Simulation summary

Q: What does DFT (r2SCAN) give for the (010) surface of In2Ga3AsSb4 [Imm2] (6.6 Å film)?
A: The EA is 4.58 eV.

Task: estimate the r2SCAN+D3(BJ) result for a two-dimensional (2D) nanosheet of Sb$_4$S$_3$Te$_3$ [P2/m, #10] (1L).
Answer: EA 4.89 eV

Q: What does DFT (r2SCAN) give for the ZnIn$_2$SnSb$_4$ (100) surface [I-42m, #121] (16.0 Å thin film)?
A: The EA is 4.59 eV.

Task: estimate the DFT (r2SCAN) result for the (100) surface of CsCNSe [Pnma] (4.0 Å film).
Answer: EA 1.29 eV

Q: What does hybrid DFT (HSE06) give for the RbNa$_2$Bi (110) surface [Fm-3m, #225] (11.3 Å thin film)?
A: The EA is 2.46 eV.

Task: estimate the DFT (r2SCAN) result for the TiSe$_2$ (001) surface [Fd-3m, #227] (7.5 Å thin film).
Answer: EA 5.55 eV

Task: estimate the BLYP+D3(BJ) result for the InGaP$_2$ (110) surface [Pmc2$_1$, #26] (10.3 Å thin film).
Answer: EA 3.42 eV

Q: What does hybrid DFT (HSE06) give for the ScCuSSe (100) surface [C2/m, #12] (18.6 Å thin film)?
A: The EA is 3.51 eV.

Task: estimate the DFT (LDA) result for the KTlS (100) surface [P2$_1$/m, #11] (5.6 Å thin film).
Answer: EA 2.25 eV

Q: What does HSEsol give for the Cu$_2$HgSiSeTe$_3$ (010) surface [Cm, #8] (4.3 Å thin film) (remark: doubtful: the cells may differ in a second way, such as a distortion that only some of them made, so their differences needn't come from the stated change)?
A: The EA is 4.35 eV.

Task: estimate the optB88-vdW result for the (11-20) surface of delafossite ScAgO2 [R-3m] (8.0 Å film).
Answer: EA 2.92 eV

Task: estimate the DFT (r2SCAN) result for the (100) surface of Li2BaGeO4 [I-42m] (5.4 Å film).
Answer: EA 2.31 eV

Task: estimate the rVV10 result for a two-dimensional (2D) nanosheet of Zr$_2$TiS$_3$Se$_3$ [Cm, #8] (number of layers: 2).
Answer: EA 5.60 eV

Q: What does SCAN+rVV10 give for the YIrO$_4$ (001) surface [P2$_1$/c, #14] (3.6 Å thin film)?
A: The EA is 4.43 eV.

Task: estimate the TPSS result for the GaAl$_3$As$_3$Sb (11-20) surface [P3m1, #156] (10.2 Å thin film).
Answer: EA 3.90 eV

Q: What does vdW-DF2 give for a (010) film of BeZnSe2 (about 8 Å thick ({110} on the underlying cubic axes), with Te for the outermost Se)?
A: The EA is 3.86 eV.

Q: What does hybrid DFT (HSE06) give for the GaAl$_2$N$_3$ (100) surface [C2/m, #12] (6.2 Å thin film)?
A: The EA is 2.41 eV.

Task: estimate the HSEsol result for a two-dimensional (2D) nanosheet of MgTe [R-3m, #166] (1L).
Answer: EA 2.87 eV

Q: What does HISS+SOC give for the RbIO$_3$ (110) surface [Pmn2$_1$, #31] (10.9 Å thin film)?
A: The EA is 1.84 eV.

Q: What does DFT (PBEsol) give for the Sr$_2$Zn$_3$O$_5$ (010) surface [Immm, #71] (8.4 Å thin film)?
A: The EA is 2.94 eV.

Task: estimate the DFT (PBEsol) result for the BaSrCdAs$_2$ (110) surface [Cmc2$_1$, #36] (8.7 Å thin film).
Answer: EA 2.15 eV

Q: What does hybrid DFT (HSE06) give for a (001)-oriented slab of RbNaCdO$_2$ (~7 Å thick, indexed on the ordered crystal's axes, outermost Rb replaced by Cs)?
A: The EA is 1.57 eV.

Q: What does r2SCAN+rVV10 give for the SrBiO$_2$Br (110) surface [P2$_1$/m, #11] (10.8 Å thin film)?
A: The EA is 2.60 eV.

Q: What does mBEEF give for the RbAuBr$_4$ (001) surface [P2$_1$/c, #14] (4.4 Å thin film)?
A: The EA is 5.08 eV.

Task: estimate the PBEsol+D3(BJ) result for a two-dimensional (2D) nanosheet of BiTe$_2$ [C2/m, #12] (1L).
Answer: EA 4.24 eV

Q: What does r2SCAN+D3(BJ) give for the K$_2$CdGeSe$_4$ (100) surface [I-42m, #121] (4.0 Å thin film)?
A: The EA is 3.22 eV.

Task: estimate the DFT (PBEsol) result for the LiFeSn$_2$O$_6$ (001) surface [C2/c, #15] (5.5 Å thin film) (remark: not the ground state).
Answer: EA 5.35 eV

Q: What does DFT (LDA) give for the La$_2$NSeF (110) surface [C2/m, #12] (15.1 Å thin film)?
A: The EA is 2.55 eV.

Q: What does DFT (r2SCAN) give for the LaSeF (11-20) surface [P6$_3$/mmc, #194] (8.4 Å thin film)?
A: The EA is 2.73 eV.

Task: estimate the hybrid DFT (HSE06) result for the (110) surface of CaCuAs [I41md] (4.3 Å film).
Answer: EA 3.65 eV

Task: estimate the MS2 result for a two-dimensional (2D) nanosheet of BiSeBr [P6$_3$mc, #186] (number of layers: 2) (remark: doubtful).
Answer: EA 5.19 eV

Q: What does DFT (LDA) give for a two-dimensional (2D) nanosheet of Ag$_2$BrI [P6$_3$mc, #186] (number of layers: 2) (remark: doubtful)?
A: The EA is 5.16 eV.